Crystal  Symmetry  System  experimental value  Method  Remark  Surface energy [J/m²]
ordered Hf0.5Ti0.5N  P4/mmm, tetragonal  (110) facet, film 4.3 angstroms in thickness  -  DFT-r2SCAN  doubtful: it includes the strain energy of another functional's geometry  1.49
N2OTi2  Cmc2_1, orthorhombic  (110) facet, film 5.1 angstroms in thickness  -  SevenNet-0 (machine-learned potential)  -  0.92
IrO2  P42/mnm  (001) surface, 4.7 Å film  -  DFT-PBE  -  2.64
LaCuSbO  P4/nmm  (100) surface, 8.2 Å film  -  SevenNet-0 (machine-learned potential)  -  0.43
Ga3Al2AsSb4  Cm  (010) surface, 8.6 Å film  -  DFT (LDA)  doubtful: it includes the strain energy of another functional's geometry  0.67
Te4Zr5  I4/m, tetragonal  (110) facet, film 22.8 angstroms in thickness  -  PET-OMAD-S (machine-learned potential)  -  0.59
FeSi-type RuSi  P213  (001) surface, 7.0 Å film  -  DFT-PBE  -  2.24
CNNaO  R3m, rhombohedral  (11-20) facet, film 5.2 angstroms in thickness  -  LAK  doubtful: it includes the strain energy of another functional's geometry  0.34
Ga2LiNaTe4  I-4, tetragonal  (100) facet, film 13.5 angstroms in thickness  -  DFT-PBEsol  -  0.33
AlMgO4Sc  R3m, rhombohedral  (11-20) facet, film 4.9 angstroms in thickness  -  DFT-PBEsol  -  1.47
InN (indium nitride)  -  (11-20) facet, film 3.6 angstroms in thickness  -  MACE-MPA-0+D3(BJ) (machine-learned potential)  -  1.31
Ag2Ni3Sn2  Cm, monoclinic  (010) facet, film 6.0 angstroms in thickness  -  DFT-r2SCAN  -  1.12
CaN2  I4/mmm  (100) surface, 8.9 Å film  -  MACE-MPA-0 (machine-learned potential)  -  0.45
AlCoCu  F-43m, cubic  (110) facet, film 9.7 angstroms in thickness  -  DFT (LDA)  doubtful: it includes the strain energy of another functional's geometry  1.61
marcasite-type nickel diantimonide  -  (001) facet, film 7.8 angstroms in thickness  -  PET-MAD-S 1.6 (machine-learned potential)  -  1.01
wurtzite magnesium selenide  -  (11-20) facet, film 6.3 angstroms in thickness  -  PET-OMat-S+D3(BJ) (machine-learned potential)  -  0.62
CNNbTa  R3m, rhombohedral  (11-20) facet, film 4.7 angstroms in thickness  -  SevenNet-l3i5 (machine-learned potential)  -  2.49
In3GaTe4  I-42m  (100) surface, 8.3 Å film  -  DFT-PBE  doubtful: it includes the strain energy of another functional's geometry  0.12
NbO8Ti2W  Immm, orthorhombic  (001) facet, film 6.8 angstroms in thickness  -  SevenNet-l3i5 (machine-learned potential)  -  0.45
CrRu2Zr  P4/mmm, tetragonal  (110) facet, film 8.9 angstroms in thickness  -  RPBE  doubtful: it includes the strain energy of another functional's geometry  1.93
rutile (titanium dioxide)  -  (100) facet, film 9.2 angstroms in thickness  TiO2 (rutile, P42/mnm): mean surface energy 2.2 J/m² (surface enthalpy)  DFT-PBEsol  -  0.80
Cu2O3Sr  Pmmn, orthorhombic  (100) facet, film 6.0 angstroms in thickness  -  SevenNet-0 (machine-learned potential)  doubtful  0.75
HgSSeZn  R3m, rhombohedral  (11-20) facet, film 16.3 angstroms in thickness  -  DFT-PBEsol  -  0.31
Ge4NbSi2Ta2  C222, orthorhombic  (001) facet, film 20.0 angstroms in thickness  -  PET-OMat-S (machine-learned potential)  -  1.40
GaP (gallium phosphide)  -  (110) facet, film 15.4 angstroms in thickness  surface energy 0.94 J/m² ((110) face, fracture energy, fracture experiments)  DFT-PBE  doubtful: it includes the strain energy of another functional's geometry  0.75
RuPtO4  Cmmm  (100) surface, 12.9 Å film  -  DFT-PBE  -  1.10
In3NAsSb  P3m1  (11-20) surface, 4.2 Å film  -  DFT-PBE  -  0.14
Mo4Nb3  C2/m, monoclinic  (110) facet, film 4.4 angstroms in thickness  -  PET-MAD-S 1.6 (machine-learned potential)  -  2.77
ordered Sn0.5Si0.5O2  P-42_1m, tetragonal  (100) facet, film 6.8 angstroms in thickness  -  DFT-PBE  -  0.78
VN (vanadium nitride)  P6_3/mmc, hexagonal  (10-10) facet, film 9.5 angstroms in thickness  -  DFT-PBE  -  2.02
C49 hafnium disilicide  Cmcm, orthorhombic  (100) facet, film 5.5 angstroms in thickness  -  MACE-MPA-0 (machine-learned potential)  -  2.09
Hf3S3Sb2  P-62m, hexagonal  (10-10) facet, film 12.5 angstroms in thickness  -  DFT-PBEsol  -  1.26